{"compound": "silanol-terminated SiO2 (α-cristobalite, (101) face) with 4.9 single ≡Si–OH sites per nm²", "system": "O atom (bonded to V; accepting an H bond from O) of intact adsorbed VOCl3, adsorbate coverage of 0.61 per nm²", "method": "r²SCAN+rVV10", "O-V bond distance [Å]": 1.57, "length of the hydrogen bond accepted from oxygen, measured between H and the acceptor [Å]": 2.11, "height along the surface normal, measured from the adsorbate-free slab's topmost heavy atom [Å]": 0.9}